DFT results

Within HSE, KBiCl$_2$F$_6$ (P6$_3$/mmc) is found to have a calculated smallest valence-to-conduction band separation at the same k-point of 2.77 eV.

Within r2SCAN+rVV10, RbRu$_3$O$_6$ (Cmcm) is found to have a ρ of 5.24 g/cm³, a formation energy with respect to competing phases of 85 meV per atom, an energy of cohesion of 5.01 eV atom⁻¹ and a total density of states (TDOS) at E$_F$ of 0.23 per eV per atom.

Measurements on Ba3(PO4)2 (R-3m) find a formation enthalpy of -3.329 eV/atom (298 K). Ba3(PO4)2 (R-3m) was studied in r²SCAN, where its heat of formation equals -3.15 eV atom⁻¹.

Ca2C (Fm-3m) was studied in r²SCAN, where its magnetization M equals 0.00 Bohr magnetons per atom.

Within r²SCAN, RhPdBi4 (I422) is found to have an incompressibility of 90 GPa.

Within r²SCAN, Eu$_2$MgIn (Fm$\bar{3}$m) is found to have a largest local moment of 6.97 μ_B, a μ$_{0M}$ of 0.00 T, an absolute DOS spin polarization at E$_F$ of 0.0 % and an energetic preference for ferromagnetism over the lowest-lying alternative ordering of -57 meV per magnetic atom.

Within r2SCAN+rVV10, TaVBr$_6$ (P$\bar{3}$1m) is found to have a ρ of 5.21 g/cm³, a formation energy with respect to competing phases of 22 meV per atom and an energy of cohesion of 3.88 eV atom⁻¹.

Within r²SCAN, NaAgC$_2$ (P$\bar{6}$m2) is found to have a heat of formation of 0.40 eV atom⁻¹.